orthorhombic SiP2 in Pbam by r2SCAN with spin–orbit coupling → S (undoped, τ ∝ 1/DOS, 600 K) -724 μV K⁻¹